r²SCAN+rVV10 gives HfSnPtS$_{6}$ (P312) a volume of 22.2 Å³ per atom.

HSE06 hybrid DFT gives Cd$_{2}$Hg$_{3}$ZnS$_{6}$ (P3m1) a calculated widest gap near the Fermi level of 1.160 eV and a calculated gap between filled and empty levels of 1.160 eV.

r²SCAN+D3(BJ) gives In$_{5}$Ga$_{3}$Se$_{5}$S$_{3}$ (P3m1) a formation energy of -0.68 eV per atom.

r2SCAN meta-GGA gives the (110) surface of Zn2OS (I-42d) (3.5 Å film) a surface energy of 0.49 J/m².

r2SCAN meta-GGA gives a Sb dopant on a P site (site 2 of 2) in CaP$_{2}$N$_{4}$ (Cc) (1 in 8) a calculated widest gap near the Fermi level of 2.647 eV and a calculated gap between filled and empty levels of 2.647 eV.

r2SCAN meta-GGA gives a neutral Ta-on-Rh antisite in Ta3V3Rh2 (R32) (32-atom cell) a density of states within about 0.4 eV of the Fermi level of 0.802 states/eV per atom.

r²SCAN+D3(BJ) predicts that a neutral native La interstitial in La$_{2}$H$_{2}$Cl$_{3}$I (P3m1) (32-atom cell, from the pure elements) (remark: doubtful: the cells may differ in a second way, such as a distortion that only some of them made, so their differences needn't come from the stated change) has a formation energy of 1.28 eV.

SevenNet-l3i5+D3(BJ) (machine-learned potential) predicts that P substituting for As in Sr2CaNAs (Imma) (1 in 8) has a substitution energy of 0.30 eV.

Experiment gives TiSi (Pnma) a formation enthalpy of -39.2 kcal/mol (298 K). DFT-LDA gives TiSi (Cmmm) (remark: doubtful: it includes the strain energy of another functional's geometry) a formation energy of -0.62 eV per atom.

r2SCAN meta-GGA gives K$_{2}$AgAuS$_{2}$ (C2/m) a hole mass (harmonic mean over directions) of 0.983 m_e.

r2SCAN meta-GGA predicts that a (001)-oriented surface of CsO$_{4}$Br (I4$_{1}$/amd) (18.5 Å film) has a surface energy of 0.11 J/m².

r2SCAN meta-GGA predicts that Ca$_{2}$LaInS$_{4}$ (P2/m) has a bulk modulus of 52 GPa.